Computed values

| Crystal | Space group | Functional | Volume [Å³ per atom] |
|---|---|---|---|
| KMnTaCl7 | P42/mmc, no. 131 | r2SCAN+rVV10 | 25 |